1. In2Ga5N4As3 in Cm: AM05 (remark: doubtful: it includes the strain energy of another functional's geometry) ΔEf -0.18 eV per atom
2. ScPdAu4 intermetallic in No. 12: TM ΔEf -0.45 eV per atom
3. Be2SnPbSb4 (beryllium tin lead antimonide) in No. 82: SCAN ΔEf 0.03 eV per atom
4. Ti5Mo in P-1: SevenNet-l3i5 (machine-learned potential) ΔEf -0.06 eV per atom
5. Be4S3Te in No. 6: MACE-MPA-0+D3(BJ) (machine-learned potential) ΔEf -0.76 eV per atom
6. CaClNSr in No. 166: HSE06 ΔEf -1.53 eV per atom
7. HfWSi (hafnium tungsten silicide) in No. 46: r2SCAN ΔEf -0.44 eV per atom
8. Ti4LiAg intermetallic in No. 123: PBEsol ΔEf 0.03 eV per atom
9. Pd5AlGe (palladium aluminum germanide) in No. 123: HSE06 (remark: doubtful: it includes the strain energy of another functional's geometry) ΔEf -0.76 eV per atom
10. BIn4P5 in No. 119: PET-MAD-S 1.6 (machine-learned potential) ΔEf -0.15 eV per atom
11. Al2Li2SeTe3 in No. 5: HSE06 ΔEf -0.95 eV per atom
12. MgZrIrIn intermetallic in No. 216: PET-MAD-S 1.6 (machine-learned potential) ΔEf -0.48 eV per atom
13. Hf2MnAu intermetallic in No. 123: PET-OMat-S (machine-learned potential) ΔEf -0.39 eV per atom
14. NbAuAg intermetallic in No. 67: r2SCAN ΔEf -0.12 eV per atom
15. Ge2S3Sr in No. 164: PBEsol ΔEf -0.85 eV per atom
16. F2HTl in No. 166: PET-MAD-S 1.6 (machine-learned potential) ΔEf -1.81 eV per atom